1. amorphous InGaZnO4 (cooled at 270 K/ps), O atom (bonded to 3 In and 1 Zn; 2.53 Å from the defect) at an O vacancy holding two H (charge 0; as two H on metals; the missing O was bonded to 2 In and 1 Ga; nearest metals Ga at 1.8 Å, In at 2.3 Å, Zn at 2.8 Å, In at 2.9 Å and Zn at 3.5 Å): HSE06 on r²SCAN geometries (remark: such values missed their lab check; a learned potential made the glass; includes a lasting rearrangement of the glass) quadrupole coupling C_Q of ¹⁷O -2.26 MHz